Computed values

At the hybrid DFT (HSE06) level, SrCa5O6 (C2/m, no. 12) shows an enthalpy of formation of -2.94 eV atom⁻¹.

According to DFT (r2SCAN), PtSnO4(100) surface (I4_1md, no. 109) has a surface energy σ of 1.47 J m-2.

According to hybrid DFT (HSE06), ordered Hg0.125Zn0.875InPS (P1, no. 1) has a bandgap calculated with spin–orbit coupling (SOC) of 1.52 eV, a mass per unit volume of 4.61 g cm⁻³ and a decomposition energy ΔEd (compound minus competing phases) of 56 meV/atom.

According to r2SCAN+rVV10, KCrZrS4 (P2/m, no. 10) has a mean atomic volume of 23.6 Å3/atom.

At the r2SCAN+rVV10 level, Ti4CoPd (P4/mmm) (remark: the magnetic order is undecided) shows a largest local moment of 1.24 μ_B, a spontaneous magnetization of 0.07 T, a magnitude of the spin polarisation of the Fermi-level density of states of 5 % and an energy gain of the FM state over the most stable alternative spin configuration of 0.0 meV per magnetic atom.

According to DFT (r2SCAN), SrLaAl3O7 (Cmm2) has a mass per unit volume of 4.27 g cm⁻³, a decomposition energy ΔEd (compound minus competing phases) of 2 meV/atom and a cohesive energy of 6.48 eV atom⁻¹.

According to DFT (r2SCAN), Hf2V3Co (R-3m, no. 166) has a shear modulus G of 69 GPa and a modulus of elasticity of 182 GPa.

At the DFT (LDA) level, CaB4 (P4/mbm) shows a mass per unit volume of 2.77 g cm⁻³, a decomposition energy ΔEd (compound minus competing phases) of -33 meV/atom and a density of states at the Fermi level of 0.14 per eV per atom.